{"formula": "In2O3 in the amorphous phase", "case": "In atom (bonded to 6 O at 2.07 to 2.40 Å), pristine structure from quench run 2", "xc": "DFT (r2SCAN)", "remark": "such values missed their lab check, which had only other elements; a learned potential made the glass; the sign means little, as η is near 1", "¹¹⁵In nuclear quadrupole coupling constant (C_Q) [MHz]": 161, "asymmetry parameter η of the electric field gradient tensor": 0.99}
{"formula": "tetragonal Hf0.5Zr0.5O2 in P42/nmc with Al at 12.5% and Si at 6.25% of the cation sites and O vacancies at 3.12% of the O sites for charge neutrality", "case": "unstressed, disorder represented by a single Hf13Zr13Al4Si2O62 quasirandom cell", "xc": "DFT (LDA)", "remark": "the same calculation in r2SCAN+rVV10 missed its lab check; the tetragonal cell is distorted, and is tetragonal only on average; linear only in small fields", "ε_r^S (static, mean)": 28.1, "lowest principal low-frequency permittivity at constant strain, electronic plus ionic": 23.0, "median principal value of the static relative permittivity tensor, constant strain": 25.4, "maximum principal value of the clamped static dielectric tensor (constant strain)": 35.9}
{"formula": "Si(001)-(2×1) with no spectator adsorbates around the reaction site", "case": "reaction Ge2H5* → GeH2* + GeH3* (decomposition of an adsorbed fragment; the group's GeH3 moves to a surface Si atom that is two bonds from its site, and its Ge atom bonds to a surface Si atom that is three or more bonds from its site) at the two atoms of one dimer (Si-Ge2H5 and Si-H), 2.36 nm² slab cell", "xc": "RPBE//r2SCAN+rVV10", "remark": "r2SCAN+rVV10 missed its lab check on barriers; other bonds change too; the path was followed in a higher electronic state; the surface rearranged as it relaxed", "activation energy relative to the initial point of the path [eV]": 1.30, "ΔE‡_rev (referenced to an intermediate) [eV]": 0.48}
{"formula": "thermal ALD of Ir on Ir(111) using CpIr(COD) and H2", "case": "doses: 10 Pa for 2 s then 100 Pa for 10 s, with 5 s purges, cod: 1,5-cyclooctadiene", "xc": "a mean-field microkinetic model on optB88-vdW//rev-vdW-DF2 (worse than guessing on published processes)", "remark": "this model missed its lab check; the model has no sink for the precursor's carbon, so any that stays limits growth; self-limited growth, with solid C favoured", "net Ir growth per cycle at 300 °C [atoms/nm²]": 0.32, "net Ir growth per cycle at 400 °C [atoms/nm²]": 1.3}
{"formula": "a-La2O3-coated a-SiO2", "case": "Si atom (bonded to 4 O at 1.60 to 1.62 Å; 6.3 Å into the amorphous SiO2 from the interface) in a stack", "xc": "hybrid DFT (HSE06)", "remark": "one small model of the interface", "ground-state IAO charge of Si [e]": 1.85}
{"formula": "In-Ga-Zn oxide (amorphous, 1:3:6 metal atomic ratio)", "case": "O atom (neighbours Ga at 1.90 Å (which has 3 O), Ga at 1.90 Å (4 O), Zn at 2.01 Å (4 O); 2.37 Å from the defect) at an O vacancy (charge 0; the missing O was bonded to 1 Ga and 3 Zn; nearest metals Zn at 2.1 Å, Zn at 2.1 Å, Zn at 2.5 Å, Ga at 2.6 Å and Ga at 3.1 Å)", "xc": "r2SCAN with half a core hole", "remark": "such values missed their lab check; a learned potential made the glass", "O K-edge absorption onset shift relative to the same atom without the defect [eV]": 0.06, "change in oxygen K-edge X-ray absorption centroid energy from that of the same atom without the defect [eV]": -0.27}
{"formula": "Mo substituting for Ta in amorphous Ni50Ta50", "case": "mean value over the sites sampled", "xc": "DFT (r2SCAN)", "remark": "a learned potential made the glass", "Bader effective charge of Mo, positive for electron loss [e]": -0.15, "V_Bader(Mo) [Å³]": 16.4, "m_Mo [μ_B]": 0.0, "minimum interatomic distance to Mo [Å]": 2.49}
{"formula": "clean Si0.25Ge0.75(001)-2×1", "case": "gain peak (mostly the antisymmetric Si-H stretch of SiH3 bonded to Si) in the infrared difference spectrum (after less before, reacting groups only, field normal to the surface, 20 cm-1 line width) of the step Si2H6(g) → Si2H5* + H* (at the two atoms of one dimer (bare Si and bare Si)), 2.5 nm² cell", "xc": "r2SCAN+rVV10", "remark": "not checked against measurements; this method's intensities are noisy on Si and Ge, and weak ones by twofold or more; the product may have lower forms", "IR intensity gain per cell, expressed as a single line of equal peak height [km/mol]": 35}
{"formula": "wurtzite AlN doped with 8.33% Nd on the cation sites", "case": "unstressed, disorder represented by a single Al44Nd4N48 quasirandom cell", "xc": "DFT (PBEsol)", "remark": "the same calculation in r2SCAN+rVV10 missed its lab check", "high-frequency relative permittivity ε_∞ perpendicular to c": 5.03, "ion-clamped dielectric constant parallel to c": 5.20}
{"formula": "AuCu3-type YSn3", "sg": "Pm-3m, No. 221", "xc": "r2SCAN + Boltzmann transport with electron-phonon scattering", "remark": "this method missed its lab check on Hall coefficients for a constant mean free path; the functionals disagree on the Hall coefficient's sign; the phonons aren't converged", "ordinary Hall coefficient for ω_cτ ≪ 1 at 295 K (R_H < 0 for electrons) [×10⁻¹⁰ m³/C]": -0.257, "Hall mobility limited by electron-phonon scattering at T = 295 K [cm2/V·s]": 0.91}
{"formula": "β-Si3N4", "sg": "P63/m", "case": "O on N's site next to P on Si's site, in its lowest form at each charge", "xc": "hybrid DFT (HSE06)", "remark": "not checked against measurements", "(0/-2) defect level above the top of the valence band [eV]": 4.53, "dε(0/-2)/dP, referenced to the VBM [meV/GPa]": 16, "pressure coefficient of E_C − ε(0/-2) [meV/GPa]": -2}
{"formula": "Ga2O3 in the amorphous phase", "case": "O atom (bonded to 3 Ga; 2.50 Å from the defect) at interstitial H (charge +1; as a hydroxyl; nearest metals Ga at 2.2 Å, Ga at 2.3 Å, Ga at 2.6 Å, Ga at 2.9 Å and Ga at 2.9 Å)", "xc": "DFT (r2SCAN)", "remark": "not checked against measurements; a learned potential made the glass; includes a lasting rearrangement of the glass; without the cell's charged background, about 0.2 eV higher per unit of positive charge; with the core hole its sign may differ", "initial-state O 1s core-level shift (CLS) from the mean O binding energy in the defect-free film [eV]": -0.35, "initial-state O 1s core-level binding energy shift relative to the same atom in the defect-free structure [eV]": -0.36}